Computed values

1. Na2SrOsO6 (Fm-3m): r²SCAN+D3(BJ) (remark: doubtful) average electronic part of the relative permittivity 4.110, orientationally averaged refractive index in the long-wavelength limit 2.027
2. Ca3WO6 (C2/m), -1.5% uniaxial strain along [100]: DFT-PBEsol average electronic part of the relative permittivity 4.435, orientationally averaged refractive index in the long-wavelength limit 2.106
3. BCu2InSeTe3 (P1): DFT-PBEsol (remark: doubtful) average electronic part of the relative permittivity 13.15, orientationally averaged refractive index in the long-wavelength limit 3.626
4. CaZnW2O8 (I-4): AM05 average electronic part of the relative permittivity 4.482, orientationally averaged refractive index in the long-wavelength limit 2.117, double refraction (n_e − n_o) 0.001
5. SbGaSO6 (P312): DFT (LDA) average electronic part of the relative permittivity 5.830, orientationally averaged refractive index in the long-wavelength limit 2.415
6. Cs4KCuO2S (P4/mmm): DFT-PBEsol (remark: doubtful) average electronic part of the relative permittivity 3.578, orientationally averaged refractive index in the long-wavelength limit 1.892
7. BrI3K2Sn (Immm): DFT-PBEsol (remark: doubtful) average electronic part of the relative permittivity 6.198, orientationally averaged refractive index in the long-wavelength limit 2.490
8. Mg2O4Sn (Pbam): r²SCAN+D3(BJ) average electronic part of the relative permittivity 3.322, orientationally averaged refractive index in the long-wavelength limit 1.823